DFT results

Calculations on CdEu$_{2}$Tl in Fm$\bar{3}$m with r2SCAN meta-GGA yield an electrons per atom (filled shells, Eu 5d) of 1.7, a band centre from the Fermi level (filled shells, Eu 5d) of -2.09 eV, an electrons per atom (filled shells, Eu 4f) of 6.9, a band centre from the Fermi level (filled shells, Eu 4f) of -0.46 eV, an electrons per atom (filled shells, Cd 4d) of 9.9 and a band centre from the Fermi level (filled shells, Cd 4d) of -9.04 eV. Calculations on CuNi in P6$_{3}$/mmc with r2SCAN meta-GGA yield a mean spins with what they induce (Ni) of 0.36 μB. Calculations on Sc6CuC4 in Cmcm with r2SCAN meta-GGA yield an interband ε2 (0.5 eV) of 11, an interband ε2 (0.75 eV) of 18, an interband ε2 (1 eV) of 21, an interband ε2 (1.25 eV) of 18, an interband ε2 (1.5 eV) of 15 and an interband ε2 (2 eV) of 15. Calculations on Ag$_{2}$Br$_{6}$CdCu in P1 with r²SCAN+rVV10 yield a distance to the next valence band of its spin of 0.02 eV. With r²SCAN+rVV10, we obtain for silicon phosphide (SiP) in R$\bar{3}$m a mean electron mass of 0.41 electron masses. Calculations on CsS$_{2}$SeTi in P$\bar{1}$ with r²SCAN+rVV10 shifted to the HSE06 gap yield a refractive index at 589 nm (at 28° from b) of 2.44, a refractive index at 589 nm (at 53° from c) of 2.73 and a refractive index at 589 nm (at 25° from a) of 3.71. Calculations on silver indium selenide (AgInSe$_{2}$) in P3m1 with r²SCAN+rVV10 yield a states at the Fermi level of 0.18 per eV per atom. Calculations on AgAu$_{4}$Mg$_{5}$ in P4/mmm with r2SCAN meta-GGA yield an electrons per atom (filled shells, Ag 4d) of 9.9, a band centre from the Fermi level (filled shells, Ag 4d) of -5.40 eV, an electrons per atom (filled shells, Au 5d) of 9.8 and a band centre from the Fermi level (filled shells, Au 5d) of -5.09 eV.